First-principles data

1. Pt2GeSi in Pmc21, (100) surface, 9.1 Å film: HSE06 theoretical band gap E_g 0.0 eV
2. Ti2IrGe2 in C2/m, (100) surface, 8.7 Å film: r²SCAN+SOC theoretical band gap E_g 0.0 eV
3. SrO2 (strontium dioxide) in Immm, #71, (100)-oriented surface, 6.3 Å film: HISS theoretical band gap E_g 3.7 eV
4. Zr-Nb-Mo compound ZrNb2Mo2 in Cmcm, #63: HSE03 theoretical band gap E_g 0.0 eV
5. zirconium niobium nitride (Zr4NbN4) in I4/m, #87, (100)-oriented surface, 14.1 Å film: BLYP theoretical band gap E_g 0.0 eV
6. La-Hf-Au-Ga compound LaHfAu2Ga2 in P-6m2, #187, (11-20)-oriented surface, 8.9 Å film: r²SCAN+SOC theoretical band gap E_g 0.0 eV
7. nickel tin antimonide (Ni2SnSb) in Pmmn, #59, (100)-oriented surface, 11.9 Å film: HSE06 theoretical band gap E_g 0.0 eV
8. SrSbS2I in P21/m, (110) surface, 8.4 Å film: HISS (remark: doubtful: the cells may differ in a second way, such as a distortion that only some of them made, so their differences needn't come from the stated change) theoretical band gap E_g 3.2 eV
9. MgAl2GeN4 in I-42m, #121, (100)-oriented surface, 11.3 Å film: LDA (remark: doubtful: the gap is so narrow that the bands may be crossed or inverted) theoretical band gap E_g 0.1 eV
10. lanthanum iron aluminum oxide (La2FeAlO6) in I4/m, #87, (100)-oriented surface, 8.1 Å film: r²SCAN (remark: not the ground state) theoretical band gap E_g 1.3 eV
11. MgPb2SSe2 in P3m1, #156, (11-20)-oriented surface, 6.1 Å film: PBEsol theoretical band gap E_g 0.7 eV
12. LiP (lithium monophosphide) in P2_1/c, #14, (010)-oriented surface, 9.8 Å film: LDA theoretical band gap E_g 0.0 eV
13. SrWO4 (strontium tungsten oxide) in Cmc2_1, #36, (110)-oriented surface, 7.5 Å film: HSE06 theoretical band gap E_g 4.8 eV
14. scandium titanium arsenide (Sc5TiAs6) in C2/m, #12, (010)-oriented surface, 5.7 Å film: HSE06 theoretical band gap E_g 0.0 eV
15. Mg-Pt-Ag compound Mg6Pt2Ag in P-3m1, #164, (10-10)-oriented surface, 11.9 Å film: HSE06 theoretical band gap E_g 0.0 eV
16. Ag2V2TiS6 in C2/m, (110) surface, 9.5 Å film: r²SCAN theoretical band gap E_g 0.0 eV
17. tin tantalum niobium oxide (SnTaNbO6) in Cm, #8, (010)-oriented surface, 5.8 Å film: r²SCAN theoretical band gap E_g 3.0 eV
18. Co2P2O7 (cobalt(II) pyrophosphate) in C2/m, #12, (110)-oriented surface, 10.0 Å film: HSE06 (remark: doubtful: two programs disagree under PBEsol) theoretical band gap E_g 4.5 eV
19. TiRuCoAl in F-43m: MVS theoretical band gap E_g 0.0 eV
20. In3AlGaSbAs4 in Cm, #8: GW (G₀W₀@r²SCAN) theoretical band gap E_g 0.7 eV
21. Sc-Au-Al compound Sc3AuAl2 in P4/mmm, #123, (110)-oriented surface, 7.2 Å film: HSE06 theoretical band gap E_g 0.0 eV
22. NbMnIrAl in F-43m: HISS (remark: doubtful) theoretical band gap E_g 1.1 eV
23. cadmium mercury sulfide (CdHg4S5) in Cm, #8: PBEsol theoretical band gap E_g 0.0 eV
24. Cu3AgHg2Sn2S4Se4 in P1: GAM theoretical band gap E_g 0.0 eV